{"compound": "wurtzite ZnO", "space_group": "P63mc", "system": "Tc on Zn's site, charge +1, spin 2, about Cs symmetry, nucleus: Zn with 4 O at 1.95 to 2.01 Å, 3.06 Å from the atom with the most spin", "method": "r²SCAN on HSE06 geometries", "⁶⁷Zn quadrupolar coupling constant CQ [MHz]": 17.0, "Voronoi spin population of the atom [electrons]": 0.007}